First-principles data

1. HfVN2 (P4/mmm), spins ferromagnetic: GGA-PBEsol electronic DOS in a window of about ±0.4 eV centered on the Fermi energy 0.689 states/eV per atom, spin polarization near the Fermi level 32.26 %
2. MnCoNi2 (Pmmm), +1% uniaxial strain along [001]: r²SCAN electronic DOS in a window of about ±0.4 eV centered on the Fermi energy 0.864 states/eV per atom, maximum spin magnetic moment on a single atom 3.387 Bohr magnetons
3. Ag5Ir5NaY (Cmm2), at a pressure of 3 GPa: GGA-PBE electronic DOS in a window of about ±0.4 eV centered on the Fermi energy 0.625 states/eV per atom
4. B3CrFe2 (Amm2): GGA-PBE electronic DOS in a window of about ±0.4 eV centered on the Fermi energy 0.660 states/eV per atom, spin polarization near the Fermi level -17.19 %, maximum spin magnetic moment on a single atom 1.643 Bohr magnetons
5. MnNi5PtRu (Immm): AM05 electronic DOS in a window of about ±0.4 eV centered on the Fermi energy 1.317 states/eV per atom, spin polarization near the Fermi level -8.52 %, maximum spin magnetic moment on a single atom 3.261 Bohr magnetons
6. Ru2RhCo (Pmm2), +3% biaxial strain in the (001) plane: GGA-PBEsol electronic DOS in a window of about ±0.4 eV centered on the Fermi energy 1.252 states/eV per atom, maximum spin magnetic moment on a single atom 1.283 Bohr magnetons, half-trace of the in-plane stress tensor (compression negative) 15.80 GPa
7. MoNbSe8W2 (Pmm2), under uniaxial strain of -2.4% in the [001] direction: PBE+D3(BJ) (remark: doubtful: the average over energy may be far from the value at the Fermi level itself, and can even change the other way) electronic DOS in a window of about ±0.4 eV centered on the Fermi energy 0.273 states/eV per atom
8. WReSe4 (Pm): PBE+D3(BJ) electronic DOS in a window of about ±0.4 eV centered on the Fermi energy 0.308 states/eV per atom